- BaYbHf2O6 (Pmc21, orthorhombic): DFT (PBE) ΔHf -3.3 eV atom⁻¹
- Na2La2V3O10 (I4/mmm, tetragonal): r²SCAN+U ΔHf -2.9 eV atom⁻¹